Q: What does DFT (PBEsol) give for orthorhombic SrTaO3 (No. 74)?
A: The volume is 12.9 Å³ per atom.

Task: estimate the HSE06 hybrid DFT result for tetragonal WAg8 (No. 139).
Answer: formation energy 0.38 eV per atom

Task: estimate the r²SCAN+rVV10 result for cubic CaLaAu2 (No. 225).
Answer: density of states within about 0.2 eV of the Fermi level 0.660 states/eV per atom and mean Fermi velocity 5.800 10⁵ m/s

Task: estimate the rev-vdW-DF2 result for TiMo3 (Fm-3m).
Answer: formation energy -0.12 eV per atom

Task: estimate the HSE06 hybrid DFT result for monoclinic In4Al2NP5 (No. 6).
Answer: electron effective mass 0.11 electron masses

Q: What does DFT-LDA give for tetragonal FePt2Ni (No. 123) (-2.25% uniaxial strain along [001])?
A: The density of states within about 0.2 eV of the Fermi level is 1.016 states/eV per atom, the mean Fermi velocity is 2.898 10⁵ m/s, the spin polarisation near the Fermi level is -54.59 % and the largest spin moment on one atom is 3.057 μB.

Task: estimate the HSE12s+SOC result for cubic Pt3Rh (No. 221) (at 2 GPa).
Answer: density of states within about 0.2 eV of the Fermi level 1.232 states/eV per atom

Q: What does PET-MAD-S 1.6 (machine-learned potential) give for cubic Ti6PtAl (No. 200) (remark: without LO-TO splitting)?
A: The highest zone-center phonon is 294 cm⁻¹.